DFT results

Calculations on ZrMo4Tc4 [I4/mmm] with r²SCAN yield a volume of 15.6 Å³ per atom.